First-principles data

We ran TM on the (110) face of CaWF6 (space group Fm-3m, no. 225) (8.9 Å film) and found that its electronic density of states near the Fermi level (within about 0.2 eV) is 1.373 states/eV per atom. We ran GGA-PBEsol on the (100) surface of LaPtAuAl2 (space group P4/nmm) (4.4 Å film) and found that its electronic density of states near the Fermi level (within about 0.2 eV) is 0.568 states/eV per atom. When the (100) face of BaSr8Ca4 (space group I4/m, no. 87) (22.1 Å film) is calculated with SOGGA, the electronic density of states near the Fermi level (within about 0.2 eV) is 1.376 states/eV per atom. We ran HSE on the (101) face of IrNi5Zn4 (space group P4/mmm, no. 123) (10.4 Å film) and found that its electronic density of states near the Fermi level (within about 0.2 eV) is 0.421 states/eV per atom. We ran HSEsol on the (111) surface of Ca6Mg2N (space group Fm-3m) (5.9 Å film) and found that its electronic density of states near the Fermi level (within about 0.2 eV) is 0.866 states/eV per atom. When the (100) face of V3B2 (space group P4/mbm, no. 127) (8.5 Å film) is calculated with r²SCAN, the electronic density of states near the Fermi level (within about 0.2 eV) is 0.626 states/eV per atom. We ran r²SCAN+rVV10 on the (10-11) face of Co2CuSn4 (space group R-3m, no. 166) (3.5 Å film) (remark: doubtful) and found that its electronic density of states near the Fermi level (within about 0.2 eV) is 0.776 states/eV per atom. When the (11-20) face of ZrAuCu (space group P-6m2, no. 187) (13.4 Å film) is calculated with HISS, the electronic density of states near the Fermi level (within about 0.2 eV) is 0.587 states/eV per atom. We ran GGA-PBEsol on the (11-20) face of Zr6InC (space group R-3, no. 148) (12.8 Å film) and found that its electronic density of states near the Fermi level (within about 0.2 eV) is 1.116 states/eV per atom. When the (100) face of Mo2Co3Si4 (space group Imm2, no. 44) (7.7 Å film) is calculated with WC, the electronic density of states near the Fermi level (within about 0.2 eV) is 0.423 states/eV per atom. We ran LDA on the (110) face of Y5RhAu4 (space group P4/mmm, no. 123) (9.9 Å film) (remark: doubtful) and found that its electronic density of states near the Fermi level (within about 0.2 eV) is 0.754 states/eV per atom. When the (100) surface of Sc5GeTe4 (space group I4/m) (9.1 Å film) is calculated with r²SCAN+D3(BJ)-ATM+SOC, the electronic density of states near the Fermi level (within about 0.2 eV) is 0.615 states/eV per atom.